DFT results

Within OFR2, tetragonal TiAg₂ZnS₄ in I4̄, #82 is found to have a hole effective mass (harmonic mean over directions) of 1.042 m₀.